Simulation summary

When polar orthorhombic (Pca2_1) Hf0.5Zr0.5O2, La on 12.5% of cation sites, Ti on 6.25% of cation sites, compensating O vacancies on 3.12% of O sites (zero external stress, random alloy modelled by one Hf13Zr13La4Ti2O62 SQS) is calculated with HSE06 (remark: not checked against measurements), the mean optical permittivity is 4.49.

When an O atom (of a hydroxyl; neighbours Zn at 1.97 Å (which has 4 O), Zn at 2.07 Å (4 O), In at 2.34 Å (6 O); H at 0.993 Å; 0.99 Å from the defect) at interstitial H (charge +1; as a hydroxyl; nearest metals Zn at 2.3 Å, Zn at 2.4 Å, Zn at 2.5 Å, Zn at 2.6 Å and In at 2.8 Å) in amorphous indium gallium zinc oxide with an atomic ratio of In:Ga:Zn = 1:3:6 (1 eV broadening, energies calibrated against the measured ZnO peak) is calculated with r2SCAN with half a core hole (remark: such values missed their lab check; a learned potential made the glass; includes a lasting rearrangement of the glass), the onset of the O K-edge absorption (where the cross-section reaches 0.25 Mb) is 533.66 eV, the centroid of the O K-edge absorption (over 528 to 548 eV) is 540.13 eV, the peak energy of the O K-edge absorption (1st of 4 peaks) is 536.1 eV, the peak energy of the O K-edge absorption (2nd of 4 peaks) is 539.9 eV, the peak energy of the O K-edge absorption (3rd of 4 peaks) is 543.9 eV and the peak energy of the O K-edge absorption (4th of 4 peaks) is 546.5 eV.

When Y on Si's site in Mo3Si (space group Pm-3n) is calculated with PBEsol on r2SCAN geometries (remark: not checked against measurements), the solution energy (against bulk Y and bulk Si) is 4.48 eV.

We ran r2SCAN on Li on Ga's site next to Si on Ga's site in beta-Ga2O3 (space group C2/m) (in its lowest form at each charge) (remark: not checked against measurements) and found that its relaxation volume (charge +1, Fermi level at the valence band top) is -2.9 Å³ and its relaxation volume (charge +1, Fermi level at the conduction band bottom) is 4.3 Å³.

We ran G0W0@ωB97X-D3(BJ)//ωB97X-D3(BJ) on gaseous InMe2(nBu) (name: butyldimethylindium) and found that its binding energy of occupied level 1 (counted from the highest, with levels of like energy grouped) is 8.7 eV.

When the reactant complex of the gas-phase reaction Hf(CH3O)3Cp + SiH(OSiH3)3 → HfH(CH3O)2Cp + Si(OCH3)(OSiH3)3 (singlet; second reactant: a molecular model of a hydride; surface modeled: silica) is calculated with ωB97X-D3(BJ), the Hf-O distance (bond that the reaction breaks) is 2.14 Å, the Hf-O Mayer bond order (bond that the reaction breaks) is 0.50, the Si-H distance (bond that the reaction breaks) is 1.49 Å, the Si-H Mayer bond order (bond that the reaction breaks) is 0.99, the Hf-H distance (bond that the reaction forms) is 4.10 Å and the Hf-H Mayer bond order (bond that the reaction forms) is 0.00.

When Ir diffusion along the Σ5 (310)[001] symmetric tilt grain boundary in fcc Rh is calculated with r2SCAN (remark: this method missed its lab check), the segregation energy from its most stable site in bulk Rh (negative if bound) is -0.05 eV.

We ran harmonic transition-state theory on RPBE//rev-vdW-DF2 on the reaction SiH2I2* → SiHI2* + H* on Ni/Si-terminated NiSi(111) precovered with 7.8 Ni per nm² (1.16 nm² cell) (remark: the path may rise further; only an estimate, as no saddle converged; further bonds break past the saddle) and found that its log10 of the reaction probability per collision from the gas (300 °C) is 0.0.